Calculated properties

1. corundum (aluminium oxide), silicon-carbon pair (Si_Al–C_Al), charge +1, spin 1/2, about C3 symmetry, nucleus: Al with 6 O at 1.82 to 2.17 Å, 3.0 Å from the atom with the most spin, mean of 3 alike: DD-PBE0 on HSE06 geometries (remark: the isotropic part lacks core polarization) ²⁷Al Fermi contact coupling A_iso 5.22 MHz, ²⁷Al dipolar hyperfine coupling b (A∥ = a_iso + 2b) 1.14 MHz